DFT results

formula  symmetry  system  theory  remark  result  measured
ZrSSe  P6_3mc  -  r2SCAN+D3(BJ)  -  ρ_calc 4.583 g/cm3; avg. NN distance r_NN 2.604 Å; length of lattice vector a 3.729 Å; lattice constant c 12.17 Å; ⟨d⟩ from the Zr site to its 6 NNs 2.626 Å  -
Li3Sb  Fm-3m  -  HSE06 hybrid DFT  -  calculated VBM–CBM gap 1.20 eV  band gap 1.25 eV (β)
KCaBr3  Cmcm  -0.75% biaxial strain in the (001) plane  DFT (PBEsol)  without LO-TO splitting  highest-frequency Γ mode without LO–TO splitting 218 cm⁻¹  -
Mg5SSe4  I4/mmm  (001)-plane biaxial strain: +1.5%  PET-OMat-S (machine-learned potential)  -  mean atomic volume 20.7 Å³/atom  -
NaCl-type SrO  -  (110)-plane biaxial strain: -1.2%  HSE12s  -  calculated VBM–CBM gap 4.97 eV  unstrained SrO (rock-salt, Fm-3m): band gap 5.9 eV
AgCaAsS4  I-4  -  DFT (PBEsol)  -  ε(0) 9.4  -
BeZnS2  Pmc2_1  -  DFT (PBEsol)  -  m_h* (harmonic average over directions) 0.574 m₀; Hill shear modulus 46.33 GPa; aggregate Young's modulus Y (VRH) 118.0 GPa; isotropic Poisson ratio (VRH) 0.274; aggregate compressional wave velocity V_P 6.544 km s⁻¹  -
RhAsSe  P2_13  (111)-plane biaxial strain: -1.5%  DFT (PBEsol)  -  calculated VBM–CBM gap 0.85 eV  -
chalcopyrite MgSiAs2  -  -  DFT-LDA  -  formation energy from the elements -0.31 eV per atom  -
Al4As3Bi  P-43m  -  r2SCAN meta-GGA  -  calculated smallest valence-to-conduction band gap at the same k-point 0.731 eV  -
CsZn4BiAs2  P4/mmm  -  HSE06 hybrid DFT  -  mean atomic volume 25.9 Å³/atom  -
AlGe3C3N  Pm  -  HISS  -  m_h* (harmonic average over directions) 0.443 m₀; Hill shear modulus 163.5 GPa; aggregate Young's modulus Y (VRH) 390.0 GPa; ω_max(Γ) of the simulation cell 838.9 cm⁻¹; isotropic Poisson ratio (VRH) 0.193; empirical Vickers hardness estimate 24.69 GPa  -